DFT results

| Compound | Theory | Surface energy [J/m²] | Clearing potential [eV] | Distance to a phase boundary [eV] | Segregation energy [eV] |
|---|---|---|---|---|---|
| C incorporated in Si(001) under Sb exposure with Δμ(Sb) = −0.45 eV | VASP (PBE) | 0.769 | -0.906 | 0.45 | 0.154 |